DFT results

| compound | symmetry | system | functional | remark | result |
|---|---|---|---|---|---|
| trigonal Pd₆CoZn | #164 | m/n superlattice, m = 2, n = 2 | r2SCAN | - | calculated band gap 0.00 eV |
| monoclinic Co₄Ir₂MoNb | #6 | m/n superlattice, m = 1, n = 1 | SevenNet-0 (machine-learned potential) | - | bulk modulus B0 208 GPa |
| Sr2CoGe | R3m | - | PET-OMat-S (machine-learned potential) | - | volume per atom 31.6 A^3/atom |
| orthorhombic iron dinitride | #58 | - | PBEsol+DMFT | - | maximum long-time d-shell magnetic moment in the paramagnetic phase 0.828 μB; max. d-shell μ_inst 1.778 μB; quasiparticle mass enhancement 2.036 |
| tetragonal FeAlAgCuS₄ | #82 | m/n superlattice, m = 1, n = 1 | N12-SX | not the ground state | magnetic moment 0.62 μB per atom |
| FeNiPd3Au | Pmma | 2 + 2 superlattice | PET-OMat-S (machine-learned potential) | - | volume per atom 14.6 A^3/atom |
| Hf4AgHgN2 | P-6m2 | 1 + 1 superlattice | HSE06 | - | mean density of states in a window of roughly ±0.4 eV centred on EF 0.309 states/eV per atom; ω_max(Γ) of the simulation cell 539.6 cm-1 |
| hexagonal Ir₂NbTiSiGe | #187 | m/n superlattice, m = 2, n = 2 | r2SCAN | - | volume per atom 14.9 A^3/atom |
| orthorhombic ordered Ga₂Se₂Te₀.₅S₀.₅ | #44 | m/n superlattice, m = 1, n = 1 | r²SCAN+rVV10 | - | median photon energy hν for optical transitions 5.560 eV |
| tetragonal IrCeSi | #109 | - | r2SCAN | - | density 9.843 g/cc; ⟨dNN⟩ 2.624 Å; lattice parameter a 4.119 Å; c-axis length 14.34 Å; average distance from Ir to its 3 nearest neighbors 2.384 Å |
| orthorhombic ordered MgSe₀.₅S₀.₅ | #26 | m/n superlattice, m = 1, n = 1 | PBEsol | doubtful | hole conductivity effective mass (directional harmonic mean) 0.656 m₀ |
| orthorhombic ZnZr₂N | #63 | - | LDA | - | mean density of states in a window of roughly ±0.4 eV centred on EF 0.464 states/eV per atom |
| cubic Cr₂V | #227 | - | SevenNet-l3i5 (machine-learned potential) | - | ΔHf -0.09 eV per atom |
| tetragonal Al₂IrCoBe₈ | #115 | m/n superlattice, m = 1, n = 1 | HSE06 | - | density 5.789 g/cc; ⟨dNN⟩ 2.224 Å; lattice parameter a 4.245 Å; c-axis length 6.004 Å; average distance from Co to its 16 nearest neighbors 2.504 Å; average distance from Ir to its 16 nearest neighbors 2.528 Å |
| monoclinic PtNiSrGe | #13 | m/n superlattice, m = 2, n = 2 | PBEsol | - | mean density of states in a window of roughly ±0.4 eV centred on EF 0.515 states/eV per atom |
| trigonal CdMnCs₂Br₆ | #164 | m/n superlattice, m = 1, n = 1 | r²SCAN+rVV10 | doubtful | hole conductivity effective mass (directional harmonic mean) 1.483 m₀ |